DFT results

Ti5MoCu2 (I4/mmm)
functional: EAM (force field)
bulk modulus B_0: 118 GPa